Simulation summary

1. ScSi(010) (Cmcm)/ZnAs2(100) (P2_1/c) interface: r²SCAN+rVV10 with HSE06 band edges (remark: this method failed a lab check: a barrier's change between two metals on one substrate) electron barrier 0.71 eV, hole barrier 0.17 eV
2. GaAs–SiGe (Ge content 96.875%) heterointerface grown on GaAs(110): HSE06 + spin-orbit coupling hole barrier from the first layer into the second -0.568 eV, calculated first layer's gap 1.304 eV, calculated second layer's gap 0.720 eV
3. Si(001)/NiSi(212) heterointerface with B atoms occupying Si sites, 1.69×10¹⁴ cm⁻²: DFT-r2SCAN (remark: the Fermi level reaches a band edge; an idealized interface; this method failed its lab check) electron barrier 0.74 eV, hole barrier 0.04 eV
4. PbO(100) (Pbcm)/Na2Se(111) (Fm-3m) heterojunction: r²SCAN+rVV10 with HSE06 band edges valence offset (film less substrate) -0.66 eV, conduction offset (film less substrate) -0.70 eV
5. SrGa2Te4(010) (Cccm) on HfSe2(0001) (P-3m1): r²SCAN+rVV10 work of separation 0.33 J/m², shortest distance across 3.19 Å, interface dipole -1.18 eV
6. ZrAl3(001) (I4/mmm) on Na3AgO2(001) (Ibam): r²SCAN+rVV10 (remark: this method failed a lab check: work of separation) work of separation 1.73 J/m²
7. SrN2O6(100) (Pa-3) on ZnTiO3(10-14) (R-3): r²SCAN+rVV10 work of separation 0.55 J/m², shortest distance across 2.09 Å, interface dipole 0.18 eV
8. CdSnP2(110) (I-42d)/InP(110) (F-43m) heterojunction: r²SCAN+rVV10 with dielectric-dependent hybrid r²SCAN band edges (remark: not checked against measurements) valence offset (film less substrate) 0.07 eV, conduction offset (film less substrate) -0.18 eV
9. Pm-3m AuZn(100) on C2/m Sc2Si2O7(010): r²SCAN+rVV10 with HSE06 band edges (remark: this method failed a lab check: a barrier's change between two metals on one substrate) electron barrier 1.71 eV, hole barrier 4.68 eV
10. Ga replacing Si at the interface between C49-TiSi2(010) and Si(001), 1.69×10¹⁴ cm⁻²: DFT-HSE06 (remark: a nearly equal site gives another shift; the contact is strongly strained; an idealized interface; the same calculation in r2SCAN failed its lab check) segregation energy (from the interior of Si) -1.17 eV, segregation energy (from the interior of C49-TiSi2) -0.42 eV, partition energy (inside C49-TiSi2 less inside Si) -0.75 eV
11. Al0.1875Ga0.8125N/In0.1875Al0.5625Ga0.25N on GaN(0001): HSE06 + spin-orbit coupling electron barrier from the first layer into the second -0.102 eV, calculated first layer's gap 3.572 eV, calculated second layer's gap 3.516 eV
12. Cu3Al(001) (Pmmn) on Cu2HgGeS4(110) (I-42m): r²SCAN+rVV10 shortest distance across 2.25 Å, interface dipole -1.19 eV